Calculated properties

1. Si(100)-(2×1):F with one F per dimer Si atom, one impact of a neutral 25 eV Xe atom, 0° incidence (along the normal), aimed 0.1 Å from the top Si atom, passing an F 1.5 Å above the top at 0.59 Å and an Si at the top at 0.10 Å, slab temperature 0 K, depths from the uppermost host atom, positive into the slab: r²SCAN molecular dynamics (remark: one trajectory, not a mean) E_kin of the projectile at 1.3 fs 25.01 eV, E_kin of the projectile at 11.6 fs 24.92 eV, E_kin of the projectile at 22.4 fs 24.03 eV, E_kin of the projectile at 33.6 fs 19.62 eV, E_kin of the projectile at 36.1 fs 18.24 eV, E_kin of the projectile at 46.2 fs 13.99 eV